At the PBE level, monoclinic Ti2NbTa2C5 (C2/m) shows a density of states within about 0.4 eV of the Fermi level of 0.319 states/eV per atom.
According to HSE06@PBE, a sheet of ZnSnI4Br2 has an ionization potential of 6.94 eV.